Calculated properties

1. Ruddlesden-Popper phase Sr$_{4}$Ti$_{3}$O$_{10}$ with 1 Ba substituted for Sr in a cell of 2 formula units, stress-free, space group Amm2, the ideal Ruddlesden-Popper cell's axes a ≤ b: PBEsol (remark: not checked against measurements) lattice constant a 3.903 Å, lattice constant b 3.903 Å, lattice constant c 28.071 Å, volume per formula unit 213.78 Å³, mean bond angle at the anions that join octahedra 178.7 degrees
2. layered hexagonal (held flat) GaN with Zn on 25% of the cation sites and Ge on 25% of the cation sites, stress-free, one quasi-random Ga24Zn12Ge12N48 cell: PBEsol (remark: not checked against measurements) lattice constant a 3.310 Å, lattice constant c 4.743 Å